Q: What does r²SCAN give for the (110) surface of B2 PtAl (space group Pm-3m) (8.6 Å film)?
A: The density of states within about 0.2 eV of the Fermi level is 0.366 states/eV per atom.

Task: estimate the LDA result for a (11-20)-oriented surface of Bi2AsS (space group R-3m) (6.0-Å-thick slab) (remark: doubtful).
Answer: density of states within about 0.2 eV of the Fermi level 0.472 states/eV per atom